CoIr₇Ru₄ in C2, #5 (-1.2% uniaxial strain parallel to [010]) was studied in PBEsol, where its cell volume per atom equals 13.4 A^3/atom.
Au₃Cu₂La₂ in C2/m, #12 was studied in r2SCAN, where its formation enthalpy equals -0.58 eV atom⁻¹.